We ran DFT-r2SCAN on silicon (space group Fd$\bar{3}$m) ((111)[11$\bar{2}$] shear test under a steady hydrostatic tensile preload of 2 GPa, otherwise free to deform, stress and strain zeroed after preloading) and found that its lowest phonon frequency (over a small supercell's wavevectors without the translations, negative if imaginary, at 28% shear strain) is 3.60 THz. When gallium nitride (space group P6$_{3}$mc) (hexagonal wurtzite, uniaxial [0001] tension superimposed on a constant hydrostatic tensile preload of 2 GPa, other stresses relaxed, stress and strain zeroed after preloading) is calculated with DFT-r2SCAN, the lowest phonon frequency (over a small supercell's wavevectors without the translations, negative if imaginary, at 12.5% tensile strain) is 2.99 THz. When germanium (space group Fd$\bar{3}$m) (under uniaxial compression along [111], all other stress components relaxed) is calculated with DFT-r2SCAN, the lowest phonon frequency (over a small supercell's wavevectors without the translations, negative if imaginary, at 16% compressive strain) is 1.82 THz. We ran DFT-r2SCAN on indium phosphide (space group F$\bar{4}$3m) (under uniaxial tension along [110], all other stress components relaxed) and found that its lowest phonon frequency (over a small supercell's wavevectors without the translations, negative if imaginary, at 20% tensile strain) is 1.48 THz. When lithium niobate (space group R3c) (LiNbO$_{3}$-type, uniaxial tension along [10$\bar{1}$1], other stress components relaxed) is calculated with DFT-r2SCAN, the lowest phonon frequency (over a small supercell's wavevectors without the translations, negative if imaginary, at 8.1% tensile strain) is 2.72 THz and the lowest phonon frequency (over a small supercell's wavevectors without the translations, negative if imaginary, at 8.8% tensile strain) is 2.55 THz. We ran DFT-r2SCAN on iridium (space group Fm$\bar{3}$m) ((111)[11$\bar{2}$] shear at a constant hydrostatic pressure of 8 GPa, other stress components relaxed, stress and strain relative to the hydrostatic state) and found that its lowest phonon frequency (over a small supercell's wavevectors without the translations, negative if imaginary, at 7% shear strain) is 2.41 THz and its lowest phonon frequency (over a small supercell's wavevectors without the translations, negative if imaginary, at 10.5% shear strain) is 1.03 THz. We ran DFT-r2SCAN on copper (space group Fm$\bar{3}$m) (tensile axis [100], superimposed isotropic tension held at 2 GPa, remaining stresses relaxed, with the hydrostatically expanded crystal as the stress and strain reference) and found that its lowest phonon frequency (over a small supercell's wavevectors without the translations, negative if imaginary, at 10% tensile strain) is 2.13 THz. When Rh (space group Fm-3m) (in tension along [210], other stresses relaxed) is calculated with DFT-r2SCAN, the lowest phonon frequency (over a small supercell's wavevectors without the translations, negative if imaginary, at 8.8% tensile strain) is 1.42 THz. When tantalum (space group Im$\bar{3}$m) (under (112)[11$\bar{1}$] shear, all other stress components relaxed) is calculated with DFT-r2SCAN, the lowest phonon frequency (over a small supercell's wavevectors without the translations, negative if imaginary, at 8.8% shear strain) is 1.42 THz. We ran DFT-r2SCAN on gallium oxide (space group C2/m) (monoclinic β-gallia structure, b < c < a, β = 104°, isotropic in-plane tensile strain in (100), stress-free along the normal) and found that its lowest phonon frequency (over a small supercell's wavevectors without the translations, negative if imaginary, at 4% biaxial strain) is 3.04 THz and its lowest phonon frequency (over a small supercell's wavevectors without the translations, negative if imaginary, at 6% biaxial strain) is 2.39 THz. When BN (space group F-43m) (in tension along [110], other stresses relaxed) is calculated with DFT-r2SCAN (remark: past the first instability in r2SCAN), the lowest phonon frequency (over a small supercell's wavevectors without the translations, negative if imaginary, at 15% tensile strain) is 12.16 THz and the lowest phonon frequency (over a small supercell's wavevectors without the translations, negative if imaginary, at 17.5% tensile strain) is 9.59 THz. When aluminum nitride (space group P6$_{3}$mc) (WZ, [2$\bar{1}$$\bar{1}$0] tension, other σ$_{ij}$ = 0) is calculated with DFT-r2SCAN, the lowest phonon frequency (over a small supercell's wavevectors without the translations, negative if imaginary, at 15% tensile strain) is 5.49 THz.